Computed values

O_i near the SiO2/Si(001) interface, biaxially compressed by 1.5%, 0.1 Å into the Si from interface 1, bonded to 2 Si at charge 0, bonded to 2 Si at charge -2 by hybrid DFT (HSE06) (remark: one site in one model; its rebonding leaves an atom further out short of a bond; this method missed its lab check) → effective correlation energy U (negative for negative-U behavior), charge state -1 -2.70 eV
oxygen interstitial (O_i) in the vicinity of the SiO2–4H-SiC(11-20) interface, 7.4 Å into the 4H-SiC from interface 2, bonded to 1 C + 2 Si at charge +2, bonded to 4 Si at charge -2 by HISS (remark: one site in one model; its depth differs with its charge; the same calculation in HSE06 missed its lab check) → effective correlation energy U (negative for negative-U behavior), charge state -1 -2.18 eV
N on O's site near the interface of amorphous Al2O3 on amorphous InGa3Zn2O8, 6.3 Å into the amorphous InGa3Zn2O8 from interface 1, at a site bonded to 1 Ga + 2 In + 1 Zn by HISS (remark: one site in one model; includes a wider rearrangement of the stack; not converged with the cell's size; an unsure charge correction; its depth differs with its charge; the same calculation in HSE06 missed its lab check) → effective correlation energy U (negative for negative-U behavior), charge state +2 -0.92 eV
a Si vacancy near the interface of HfO2/SiO2 on Si(001), 7.2 Å into the Si from interface 1, the upper (001) face of Si against SiO2, at a site bonded to 4 Si by TASK (remark: one site in one model; a nearby site is lower; a lower state of another sort isn't counted; the defect moves or rebonds away from this site; the same calculation in HSE06 missed its lab check) → effective correlation energy U (negative for negative-U behavior), charge state 0 0.36 eV, effective correlation energy U (negative for negative-U behavior), charge state -1 0.46 eV
gallium vacancy in the vicinity of the interface between a pseudomorphic Al0.5Ga0.5N layer and GaN(0001), 6.2 Å into the GaN from interface 1, the Ga face, (0001), of GaN against Al0.5Ga0.5N, at a site bonded to 4 N by HISS (remark: one site in one model; the same calculation in HSE06 missed its lab check) → effective correlation energy U (negative for negative-U behavior), charge state -1 0.47 eV, effective correlation energy U (negative for negative-U behavior), charge state -2 0.42 eV
interstitial oxygen near the interface between amorphous ZrO2 and the underlying amorphous Al2O3, 4.3 Å into the amorphous ZrO2 from interface 1, bonded to 1 O + 2 Zr at charge +2, bonded to 3 Zr at charge -2 by TASK (remark: one site in one model; its depth differs with its charge; the same calculation in HSE06 missed its lab check) → effective correlation energy U (negative for negative-U behavior), charge state 0 1.57 eV, effective correlation energy U (negative for negative-U behavior), charge state -1 -1.09 eV